Calculated properties

tetragonal TiTaCo2 (space group P4/mmm, no. 123) by AM05 → density of states within about 0.4 eV of the Fermi level 0.825 states/eV per atom
monoclinic CuBSSe (space group Cc, no. 9) by PET-OMAD-S (machine-learned potential) → shear modulus (Hill average) 55.84 GPa, Young's modulus (Hill average) 143.0 GPa, Poisson's ratio (Hill average) 0.281, longitudinal speed of sound in a polycrystal 5.986 km/s, transverse speed of sound in a polycrystal 3.306 km/s, elastic Debye temperature 444.1 K
rhombohedral MgSc2Se (space group R-3m, no. 166), (11-20) slab, slab thickness = 5.4 Å by PET-OMat-S (machine-learned potential) → surface energy 0.83 J/m²
orthorhombic InGa2N2As (space group Imm2, no. 44) by DFT (PBEsol) → density of states within about 0.4 eV of the Fermi level 0.160 states/eV per atom
rhombohedral Ti8PbO9 (space group R3m, no. 160), two solute atoms far from each other by r²SCAN+SOC (remark: doubtful: it includes the strain energy of another functional's geometry) → interaction energy of the pair (negative for attraction) -0.396 eV
orthorhombic W2Pt3Pd (space group Pmm2, no. 25), neutral O interstitial, supercell size: 36 atoms by r2SCAN meta-GGA → density of states within about 0.4 eV of the Fermi level 0.498 states/eV per atom
W4Mn (space group I4/m), (100) surface, 3.4 Å film by SevenNet-0 (machine-learned potential) → surface energy 3.30 J/m²
CaO4Cl2, neutral missing Cl atom in a sheet, supercell size: 28 atoms by r²SCAN+rVV10 (remark: doubtful) → electron affinity 3.22 eV
monoclinic CuAg3Sb4S8 (space group Pm, no. 6) by PET-MAD-S 1.6 (machine-learned potential) → volume 23.2 Å³ per atom
triclinic V2SeS3N6Cl4 (space group P1, no. 1) by r²SCAN+D3(BJ) → density 2.844 g/cm³, mean distance to the nearest neighbour 1.804 Å, lattice constant a 5.642 Å, lattice constant b 6.908 Å, lattice constant c 7.740 Å, mean distance from S to its 2 nearest neighbours 1.572 Å
rhombohedral LaSc3O6 (space group R3, no. 146), neutral Cu interstitial, supercell size: 40 atoms by DFT (PBEsol) → net spin moment of the cell 1 μB, largest spin moment on one atom 0.199 μB
trigonal Sc3HfC2S2 (space group P3m1, no. 156) by DFT (PBEsol) → lowest optical phonon at the zone centre (negative if imaginary) 97.77 cm⁻¹